{"formula": "isolated Ti adatom on Cu(111)", "xc": "r2SCAN+rVV10", "shortest distance to an Cu atom at the most stable adsorption site [Å]": 2.46, "zad − z_top(clean) at the lowest-energy site [Å]": 1.92, "Bader charge at the lowest-energy site [e]": 0.97, "adatom local spin magnetic moment, magnitude, by Hirshfeld analysis at the energetically most favorable site [μ_B]": 1.89}